| Formula | Case | Functional | Remark | Result |
|---|---|---|---|---|
| a-GaZnO (Ga:Zn = 5:1) | H atom (no metal; nearest O at 2.31 and 2.46 Å) with the most spin in its sphere at an O vacancy with two H 3.8 and 4.0 Å away (charge +1; as unbonded H and H on metal; the missing O was bonded to 3 Ga; the metals nearest to the vacant site are Ga at 1.7 Å, Ga at 2.1 Å, Ga at 2.5 Å, Ga at 3.0 Å and Ga at 3.4 Å) | HSE06 on r²SCAN geometries | a learned potential made the glass; this form is never the stable one in HSE06 | Ns↑ − Ns↓ in the atom's PAW sphere 0.342 electrons |
| amorphous InGaZnO4 with a low mass density of 5.24 g cm⁻³ | In atom (neighbours O at 2.07, 2.08, 2.14, 2.15 and 2.22 Å; nearest metal Zn at 2.98 Å; 6.47 Å from the defect) at an O vacancy holding one H (charge 0; as H on metal; the missing O was bonded to 2 Ga and 1 Zn; nearest metals Ga at 1.7 Å, Zn at 2.0 Å, Ga at 2.3 Å, Zn at 3.0 Å and Zn at 3.4 Å) | r²SCAN | a learned potential made the glass; it may ionize in a larger cell; this form is never the stable one in HSE06 | Ns↑ − Ns↓ in the atom's PAW sphere 0.003 electrons; atomic p spin population (PAW sphere) 0.001 electrons; local d spin magnetization in the PAW sphere 0.001 electrons |
| amorphous In-Ga oxide (In:Ga = 1:5) | Ga atom (neighbours O at 1.82, 1.86, 1.87 and 1.94 Å; nearest metal Ga at 2.99 Å; 4.05 Å from the defect) at an O vacancy holding one H (charge 0; as H on metal; the missing O was bonded to 3 Ga; nearest metals Ga at 2.1 Å, Ga at 2.3 Å, Ga at 2.5 Å, Ga at 3.2 Å and In at 3.4 Å) | r²SCAN | a learned potential made the glass; this form is never the stable one in HSE06 | Ns↑ − Ns↓ in the atom's PAW sphere 0.013 electrons; atomic p spin population (PAW sphere) 0.018 electrons; local d spin magnetization in the PAW sphere 0.010 electrons |
| amorphous In-Ga-Zn oxide (In:Ga:Zn = 1:1:2) | In atom (neighbours O at 2.11, 2.16 and 2.18 Å; H at 2.05 Å; nearest metal Zn at 2.78 Å; 1.63 Å from the defect) with the most spin in its sphere at an O vacancy holding one H (charge 0; as H on metal; the missing O was bonded to 1 In, 1 Ga and 2 Zn; nearest metals In at 1.6 Å, Zn at 2.3 Å, Zn at 2.4 Å, Ga at 2.4 Å and Ga at 3.5 Å) | LAK on r²SCAN geometries | a learned potential made the glass; this form is never the stable one in HSE06 | Ns↑ − Ns↓ in the atom's PAW sphere 0.125 electrons; atomic p spin population (PAW sphere) 0.066 electrons; local d spin magnetization in the PAW sphere 0.003 electrons |
| amorphous In-Ga-Zn oxide (In:Ga:Zn = 3:1:1) | O atom (neighbours Ga at 1.85 Å (which has 3 O), Ga at 1.89 Å (4 O), In at 2.24 Å (4 O); 2.6 Å from the defect) at an O vacancy with one H 3.0 Å away (charge 0; as H on metal; the missing O was bonded to 2 In, 1 Ga and 1 Zn; the metals nearest to the vacant site are In at 2.0 Å, In at 2.1 Å, In at 2.5 Å, Zn at 2.6 Å and Ga at 3.2 Å) | r²SCAN | a learned potential made the glass; this form is never the stable one in HSE06 | Ns↑ − Ns↓ in the atom's PAW sphere 0.006 electrons; atomic p spin population (PAW sphere) 0.044 electrons |
| a-GaZnO (Ga:Zn = 2:1) | Ga atom (neighbours O at 1.84, 1.85, 1.86, 1.99 and 2.16 Å; nearest metal Zn at 2.98 Å; 4.64 Å from the defect) at an O vacancy (charge +1; the missing O was bonded to 3 Ga; nearest metals Ga at 1.6 Å, Ga at 2.1 Å, Ga at 2.2 Å, Ga at 3.1 Å and Zn at 3.3 Å) | r²SCAN | a learned potential made the glass; this form is never the stable one in HSE06 | Ns↑ − Ns↓ in the atom's PAW sphere 0.002 electrons; atomic p spin population (PAW sphere) 0.002 electrons; local d spin magnetization in the PAW sphere 0.001 electrons |
| amorphous In-Ga-Zn-O (In:Ga:Zn = 2:3:1) | In atom (neighbours O at 2.07, 2.09 and 2.12 Å; nearest metal Ga at 3.09 Å; 2.63 Å from the defect) with the most spin in its sphere at an O vacancy holding one H (charge 0; as H on metal; the missing O was bonded to 1 In and 2 Ga; nearest metals Ga at 1.8 Å, Ga at 2.0 Å, In at 2.5 Å, In at 2.6 Å and Ga at 3.5 Å) | HSE06 on r²SCAN geometries | a learned potential made the glass; it may ionize in a larger cell; this form is never the stable one in HSE06 | Ns↑ − Ns↓ in the atom's PAW sphere 0.200 electrons; atomic p spin population (PAW sphere) 0.056 electrons; local d spin magnetization in the PAW sphere 0.005 electrons |
| amorphous In-Ga oxide (In:Ga = 1:1) | H atom (neighbours Ga at 1.57 Å (which has 3 O); nearest O at 2.61 and 2.74 Å) at an O vacancy holding one H (charge 0; as H on metal; the missing O was bonded to 3 In and 1 Ga; nearest metals Ga at 2.1 Å, In at 2.5 Å, In at 2.7 Å, In at 3.2 Å and In at 3.2 Å) | HSE06 on r²SCAN geometries | a learned potential made the glass; this form is never the stable one in HSE06 | Ns↑ − Ns↓ in the atom's PAW sphere 0.005 electrons |
| a-GaZnO (Ga:Zn = 1:2) | Ga atom (neighbours O at 1.81, 1.85, 1.86 and 1.91 Å; nearest metal Zn at 2.77 Å; 4.57 Å from the defect) at an O vacancy holding one H (charge 0; as H on metal; the missing O was bonded to 2 Ga and 1 Zn; nearest metals Ga at 1.7 Å, Ga at 2.0 Å, Zn at 2.1 Å, Zn at 2.5 Å and Zn at 3.4 Å) | r²SCAN | a learned potential made the glass; this form is never the stable one in HSE06 | Ns↑ − Ns↓ in the atom's PAW sphere 0.003 electrons; atomic p spin population (PAW sphere) 0.002 electrons; local d spin magnetization in the PAW sphere 0.001 electrons |
| amorphous In-Ga-Zn-O (In:Ga:Zn = 1:4:1) | Ga atom (neighbours O at 1.84, 1.85, 1.87 and 1.91 Å; nearest metal Ga at 3.09 Å; 3.48 Å from the defect) at an O vacancy with one H 4.3 Å away (charge 0; as H on metal; the missing O was bonded to 3 Ga; the metals nearest to the vacant site are Ga at 1.7 Å, Zn at 2.0 Å, In at 2.1 Å, Ga at 3.1 Å and Zn at 3.4 Å) | LAK on r²SCAN geometries | a learned potential made the glass; this form is never the stable one in HSE06 | Ns↑ − Ns↓ in the atom's PAW sphere 0.002 electrons; atomic p spin population (PAW sphere) 0.003 electrons; local d spin magnetization in the PAW sphere 0.001 electrons |
| amorphous In-Ga oxide (In:Ga = 1:2) | In atom (neighbours O at 2.02, 2.10, 2.10 and 2.55 Å; H at 1.84 Å; nearest metal Ga at 2.99 Å; 1.84 Å from the defect) at an O vacancy holding one H (charge 0; as H on metal; the missing O was bonded to 2 In and 2 Ga; nearest metals Ga at 1.8 Å, In at 2.0 Å, In at 2.3 Å, Ga at 2.5 Å and Ga at 3.7 Å) | LAK on r²SCAN geometries | a learned potential made the glass; it may ionize in a larger cell; this form is never the stable one in HSE06 | Ns↑ − Ns↓ in the atom's PAW sphere 0.007 electrons; atomic p spin population (PAW sphere) 0.016 electrons; local d spin magnetization in the PAW sphere 0.004 electrons |
| a-InZnO (In:Zn = 2:1) | O atom (neighbours In at 2.13 Å (which has 4 O), In at 2.14 Å (5 O), In at 2.19 Å (6 O), In at 2.23 Å (6 O); 3.53 Å from the defect) at an O vacancy holding one H (charge 0; as H on metal; the missing O was bonded to 2 In and 1 Zn; nearest metals In at 2.1 Å, In at 2.2 Å, Zn at 2.8 Å, In at 3.5 Å and Zn at 3.7 Å) | HSE06 on r²SCAN geometries | a learned potential made the glass; it may ionize in a larger cell; this form is never the stable one in HSE06 | Ns↑ − Ns↓ in the atom's PAW sphere 0.007 electrons; atomic p spin population (PAW sphere) 0.054 electrons |
| amorphous In-Ga-Zn-O (In:Ga:Zn = 1:3:2) | O atom (neighbours Zn at 1.86 Å (which has 2 O), Ga at 1.87 Å (5 O), Zn at 1.97 Å (4 O); 1.79 Å from the defect) at an O vacancy with one H 3.9 Å away (charge 0; as H on metal; the missing O was bonded to 2 Ga and 1 Zn; the metals nearest to the vacant site are Zn at 1.4 Å, Ga at 1.9 Å, Ga at 2.3 Å, Zn at 3.1 Å and Zn at 3.7 Å) | LAK on r²SCAN geometries | a learned potential made the glass; this form is never the stable one in HSE06 | Ns↑ − Ns↓ in the atom's PAW sphere 0.004 electrons; atomic p spin population (PAW sphere) 0.073 electrons |
| a-GaZnO (Ga:Zn = 1:5) | H atom (neighbours Zn at 1.74 Å (which has 3 O), Zn at 1.80 Å (3 O), Ga at 2.15 Å (3 O); nearest O at 2.55 and 2.60 Å) at an O vacancy holding one H (charge 0; as H on metal; the missing O was bonded to 1 Ga and 2 Zn; nearest metals Ga at 1.6 Å, Zn at 1.9 Å, Zn at 1.9 Å, Zn at 2.9 Å and Ga at 3.2 Å) | LAK on r²SCAN geometries | a learned potential made the glass; it may ionize in a larger cell; this form is never the stable one in HSE06 | Ns↑ − Ns↓ in the atom's PAW sphere 0.052 electrons |
| a-InZnO (In:Zn = 1:5) | O atom (neighbours Zn at 1.91 Å (which has 4 O), Zn at 1.92 Å (4 O), Zn at 2.12 Å (5 O), Zn at 2.14 Å (4 O); 2.78 Å from the defect) at an O vacancy with one H 2.1 Å away (charge 0; as H on metal; the missing O was bonded to 4 Zn; the metals nearest to the vacant site are Zn at 1.9 Å, Zn at 2.0 Å, Zn at 2.1 Å, Zn at 2.4 Å and Zn at 2.7 Å) | r²SCAN | a learned potential made the glass; it may ionize in a larger cell; this form is never the stable one in HSE06 | Ns↑ − Ns↓ in the atom's PAW sphere 0.007 electrons; atomic p spin population (PAW sphere) 0.045 electrons |
| amorphous In-Ga-Zn-O (In:Ga:Zn = 2:1:2) | In atom (neighbours O at 2.09, 2.13, 2.14, 2.21, 2.22 and 2.51 Å; nearest metal Zn at 2.89 Å; 5.32 Å from the defect) at an O vacancy holding one H (charge 0; as H on metal; the missing O was bonded to 2 In and 1 Ga; nearest metals Ga at 1.6 Å, In at 1.7 Å, Ga at 3.3 Å, In at 3.4 Å and Zn at 3.5 Å) | r²SCAN | a learned potential made the glass; it may ionize in a larger cell; this form is never the stable one in HSE06 | Ns↑ − Ns↓ in the atom's PAW sphere 0.003 electrons; atomic p spin population (PAW sphere) 0.001 electrons; local d spin magnetization in the PAW sphere 0.000 electrons |
| Ga2O3 in the amorphous phase | Ga atom (neighbours O at 1.83, 1.88, 1.89 and 1.89 Å; H at 2.19 Å; nearest metal Ga at 2.82 Å; 2.07 Å from the defect) at an O vacancy holding one H (charge 0; as H on metal; the missing O was bonded to 3 Ga; nearest metals Ga at 1.9 Å, Ga at 2.1 Å, Ga at 2.1 Å, Ga at 3.1 Å and Ga at 3.6 Å) | r²SCAN | a learned potential made the glass; this form is never the stable one in HSE06 | Ns↑ − Ns↓ in the atom's PAW sphere 0.014 electrons; atomic p spin population (PAW sphere) 0.008 electrons; local d spin magnetization in the PAW sphere 0.000 electrons |
| amorphous In-Ga-Zn-O (In:Ga:Zn = 4:1:1) | In atom (neighbours O at 2.15, 2.16, 2.18, 2.26, 2.28 and 2.31 Å; nearest metal In at 3.14 Å; 2.4 Å from the defect) at an O vacancy with one H 4.2 Å away (charge 0; as H on metal; the missing O was bonded to 1 In and 2 Ga; the metals nearest to the vacant site are In at 1.9 Å, Zn at 2.0 Å, In at 2.4 Å, In at 2.5 Å and Ga at 3.4 Å) | r²SCAN | a learned potential made the glass; the structure isn't a minimum in HSE06; this form is never the stable one in HSE06 | Ns↑ − Ns↓ in the atom's PAW sphere -0.001 electrons; atomic p spin population (PAW sphere) -0.001 electrons; local d spin magnetization in the PAW sphere 0.001 electrons |
| a-InGaO (In:Ga = 2:1) | O atom (neighbours Ga at 1.82 Å (which has 5 O), In at 2.08 Å (5 O), In at 2.27 Å (5 O); 3.35 Å from the defect) at an O vacancy with one H 2.7 Å away (charge 0; as H on metal; the missing O was bonded to 2 In and 2 Ga; the metals nearest to the vacant site are In at 1.9 Å, Ga at 2.1 Å, In at 2.2 Å, Ga at 2.5 Å and Ga at 3.6 Å) | HSE06 on r²SCAN geometries | a learned potential made the glass; this form is never the stable one in HSE06 | Ns↑ − Ns↓ in the atom's PAW sphere 0.004 electrons; atomic p spin population (PAW sphere) 0.034 electrons |
| a-GaZnO (Ga:Zn = 1:1) | O atom (neighbours Ga at 1.84 Å (which has 3 O), Ga at 1.84 Å (4 O), Zn at 2.03 Å (4 O); 3.35 Å from the defect) at an O vacancy holding one H (charge 0; as H on metal; the missing O was bonded to 3 Ga; nearest metals Ga at 1.6 Å, Ga at 2.0 Å, Ga at 2.1 Å, Zn at 3.2 Å and Zn at 3.3 Å) | LAK on r²SCAN geometries | a learned potential made the glass; it may ionize in a larger cell; this form is never the stable one in HSE06 | Ns↑ − Ns↓ in the atom's PAW sphere 0.008 electrons; atomic p spin population (PAW sphere) 0.060 electrons |